1. Ni2RhZn2 (C2/m): r²SCAN absorptive part of the interband relative permittivity at 0.5 eV 76, absorptive part of the interband relative permittivity at 0.75 eV 55, absorptive part of the interband relative permittivity at 1 eV 38, absorptive part of the interband relative permittivity at 1.25 eV 38, absorptive part of the interband relative permittivity at 1.5 eV 34, absorptive part of the interband relative permittivity at 2 eV 20